Task: estimate the r2SCAN+rVV10 result for CaGa2Cl8 (space group C2/c).
Answer: ΔEf -1.79 eV per atom

Task: estimate the r²SCAN result for BiAm3Ru4O14 (space group R-3m).
Answer: ΔEf -1.93 eV per atom

Q: What does r²SCAN give for Y4RhGa3 (space group Pmm2)?
A: The ΔEf is -0.75 eV per atom.

Task: estimate the r²SCAN result for DyNi2B2C (space group I4/mmm).
Answer: ΔEf -0.58 eV per atom

Q: What does r2SCAN+rVV10 give for YInSn2Cl8 (space group P-1)?
A: The ΔEf is -1.63 eV per atom.

Task: estimate the r2SCAN+rVV10 result for Hg3Sb2Br2 (space group P-1).
Answer: ΔEf -0.24 eV per atom

Q: What does r²SCAN give for Hf4VSn3 (space group I4/mcm)?
A: The ΔEf is -0.35 eV per atom.

Q: What does r²SCAN give for MnFeSn4 (space group I4/mcm)?
A: The ΔEf is 0.08 eV per atom.

Q: What does r2SCAN+rVV10 give for KPmSe2 (space group R-3m)?
A: The ΔEf is -2.04 eV per atom.

Task: estimate the r²SCAN result for Zr4NiIr (space group I422).
Answer: ΔEf -0.52 eV per atom

Q: What does r2SCAN+U+rVV10 give for K3Mn2SnCl9 (space group P-3m1)?
A: The ΔEf is -1.75 eV per atom.

Task: estimate the r²SCAN result for Sr3AgO4 (space group P4/mmm).
Answer: ΔEf -2.23 eV per atom

Task: estimate the r²SCAN result for K3TbSi2O7 (space group P63/mcm).
Answer: ΔEf -2.94 eV per atom

Q: What does r2SCAN+rVV10 give for BaEuAsI (space group R3m)?
A: The ΔEf is -1.70 eV per atom.

Task: estimate the r²SCAN result for Cu3TaTeSe2S (space group Cm).
Answer: ΔEf -0.56 eV per atom

Q: What does r²SCAN give for SrI2·2H2O (space group C2/c)?
A: The ΔEf is -1.38 eV per atom.
When SrI2(H2O)2 (phase not stated) is measured, the formation enthalpy is -282.8 kcal/mol (single crystal, 298 K).